PET-MAD-S 1.6 (machine-learned potential) run on CrO12Te2W (space group Pmm2) finished: maximum zone-centre phonon frequency ω_max of the modelled cell = 1048 1/cm
r2SCAN run on CdMgO3Zn (space group Cm) finished: maximum zone-centre phonon frequency ω_max of the modelled cell = 584.6 1/cm, mixing energy relative to MgZn2O3 and MgCd2O3 in the P3m1 structure = 0.832 meV/atom
r2SCAN run on GaIn2N7Sc2Y2 (space group Imm2) finished: maximum zone-centre phonon frequency ω_max of the modelled cell = 638.5 1/cm
PBE run on Hf2O8TiZr (space group I-42m) finished: maximum zone-centre phonon frequency ω_max of the modelled cell = 722.5 1/cm